HSE12s+SOC predicts that AgCuO3Sb (No. 7) (remark: doubtful) has a hole effective mass mh* harmonically averaged over directions of 3.213 m0.

PET-MAD-S 1.6 (machine-learned potential) predicts that intermetallic CaCd (No. 227) has an energy difference ΔE with respect to the Pnma phase of 82.88 meV atom⁻¹.

hybrid DFT (HSE06) gives Mg5Se4Te2Zn (No. 156) an E_form of -1.2 eV atom⁻¹.

optPBE-vdW gives ordered ZrS0.5Se1.25Te0.25 (No. 156) an E_form of -1.4 eV atom⁻¹.

HSE06+D3(BJ) gives C18H10O2 (No. 14) a calculated band gap of 3.5 eV.

DFT-PBEsol predicts that intermetallic VMnPd6 (No. 123) (at 10 GPa) has an average volume per atom of 14 Å³ per atom.

DFT (r2SCAN) predicts that intermetallic Nb5W4 (No. 139) (-0.5% biaxial strain in the (001) plane) has a strain component in the direction normal to (001) of 0.478 %.

DFT (r2SCAN) predicts that spinel zinc gallate has an average volume per atom of 10 Å³ per atom.